{"formula": "MgAl2O4 with an amorphous structure", "case": "reaction Al-O + H2O → Al-OH + H-O of one molecule with one Al-O bond, at one 1.91 Å bond picked as typical, with the attacked Al bonded to 6 O, and the leaving O to 3 Al and 1 Mg at angles of 91°, 95° and 166° to the bond", "xc": "r2SCAN on r2SCAN+rVV10 geometries", "remark": "barely checked against measurements; a learned potential made the glass; other bonds change too; probably about 0.2 eV too low, to judge by coupled cluster on molecules; the search is unsure in glasses with a metal", "reaction barrier measured from the free molecule and the empty glass [eV]": 2.31}
{"formula": "the gas-phase dissociation Ta(OEt)4 → Ta(OEt)3 + OEt", "xc": "B2GP-PLYP-D3(BJ)//ωB97X-D3(BJ)", "remark": "not checked against measurements; a structure keeps a stray imaginary mode", "energy required to break the bond at T = 0 K [eV]": 3.83}
{"formula": "non-crystalline In–Ga–Zn oxide with [In]:[Ga]:[Zn] = 1:1:2", "case": "Ga atom (bonded to 4 O; 3.39 Å from the defect) at an O vacancy holding two H (charge 0; as two H on metals; the missing O was bonded to 2 In and 2 Zn; nearest metals Zn at 1.8 Å, In at 2.2 Å, In at 2.4 Å, Zn at 3.0 Å and Ga at 3.4 Å)", "xc": "HSE06 on r2SCAN geometries", "remark": "such values missed their lab check; a learned potential made the glass", "quadrupole interaction constant C_Q of the ⁷¹Ga nucleus [MHz]": -11.7}
{"formula": "the aqueous cleavage of the Si-C bond of Si(OH)3-CH3 (a cluster model of a low-k organosilicate) by water", "case": "3 further explicit waters, in pure water, associative path", "xc": "LC-ωPBE-D3(BJ)/SMD//B3LYP-D4", "remark": "this method missed its lab check; the change with temperature is unreliable", "log10 of the Eyring rate constant per bond (s⁻¹) in pure water at 80 °C": -19.5, "log10 of the Eyring rate constant per bond (s⁻¹) in pure water at 160 °C": -15.3}
{"formula": "a free-standing (001) film of 8 cation layers cut from polar orthorhombic (Pca21) Hf0.5Zr0.5O2", "case": "polar axis c, Hf and Zr in alternate planes, with 2 H2O taken up on each face and 1 × (H⁺ taken off on the positive face and H⁺ added on the negative face) per 26 Å² cell", "xc": "one-shot HSE06 on r2SCAN+rVV10 orbitals and geometries", "remark": "not checked against measurements; sensitive to the arrangement of H; the k-mesh can miss a band edge", "depth of the bulk conduction band minimum below the vacuum level of the positive polar face [eV]": 1.03, "electron affinity from the bulk CBM at the negative polar surface [eV]": 0.31}
{"formula": "amorphous In-Zn oxide (In:Zn = 5:1)", "case": "O atom (bonded to 3 In and 1 Zn; 3.14 Å from the defect) at an O vacancy (charge 0; the missing O was bonded to 4 In; nearest metals In at 2.0 Å, In at 2.1 Å, In at 2.3 Å, In at 2.4 Å and In at 3.5 Å)", "xc": "HSE06 on r2SCAN geometries", "remark": "such values missed their lab check; a learned potential made the glass; it may ionize in a larger cell", "¹⁷O quadrupolar coupling constant C_Q [MHz]": 2.28}
{"formula": "the gas-phase dissociation SiH2(NCO) → SiH(NCO) + H", "xc": "r2SCAN-D4//ωB97X-D3(BJ)", "remark": "not checked against measurements", "energy required to break the bond at T = 0 K [eV]": 2.76}
{"formula": "β-Si3N4(0001) with 6.0 F and 6.0 NH per nm²", "case": "surface F atom (bonded to Al of the adsorbate; accepting an H bond from N; 0.8 Å above the adsorbate-free surface's top heavy atom) beside reacted AlMe3 (split into C2H6AlF (with F from the slab, with no bond to the surface) and CH3 (on Si)), coverage 0.67 per nm²", "xc": "HSE06 ΔSCF on r2SCAN+rVV10 geometries", "remark": "its lab check passed, but had no case like this; other products may be lower", "F 1s core-electron binding energy (CEBE) from the adsorbate-free substrate's vacuum level on a scale anchored to one measured line [eV]": 690.62}
{"formula": "Cu2O(100) with 5.6×10¹⁴ cm⁻² bridging OH (copper native oxide model)", "case": "reaction MoOF4 → MoOF3* + F*, 1.43 nm² cell", "xc": "r2SCAN+rVV10", "Mo–O separation at the saddle point for the bond that forms [angstrom]": 2.12, "F–Cu separation at the saddle point for the bond that forms [angstrom]": 2.09, "Mo–F separation at the saddle point for the bond that breaks [angstrom]": 2.96, "lower bound on the magnitude of the imaginary vibrational frequency at the transition state [cm^-1]": 95}
{"formula": "amorphous In-Ga-Zn oxide (In:Ga:Zn = 10:1:1)", "case": "In atom (bonded to 6 O; 3.03 Å from the defect) at interstitial H (charge +1; as a hydroxyl; nearest metals In at 2.6 Å, In at 2.7 Å, In at 2.7 Å, Ga at 2.9 Å and In at 3.0 Å)", "xc": "DFT-r2SCAN", "remark": "not checked against measurements; a learned potential made the glass; without the cell's charged background, about 0.2 eV higher per unit of positive charge; with the core hole its sign may differ", "initial-state chemical shift of the In 1s binding energy from its mean in the defect-free film [eV]": -0.13, "initial-state In 1s core-level binding energy shift relative to the same atom in the defect-free structure [eV]": 0.42}
{"formula": "hydroxylated monoclinic HfO2(-111) slab carrying 2.3 bridging and 2.3 terminal OH groups per square nanometer", "case": "band of the O-H stretch of hydrogen-bonded OH bonded to two Hf (one mode per cell) at the reacting site after the step OH* + EtSH → SEt* + H2O, 1.3 nm² cell", "xc": "r2SCAN+rVV10", "remark": "such values missed their lab check in r2SCAN+rVV10; the product may have lower forms", "harmonic vibrational frequency [cm^-1]": 3254, "ν̃_harm with H replaced by ²H [cm^-1]": 2372}
{"formula": "Si(100)-2×1 covered by NH2 and H (one each per dimer), same-side NH2 arrangement along the dimer row", "case": "reaction N-H* + HfCl4 → N-HfCl3* + HCl (first ligand exchange), 1.18 nm² cell", "xc": "r2SCAN+rVV10", "Hf-N internuclear distance across the new bond in the optimized product structure [angstrom]": 1.99}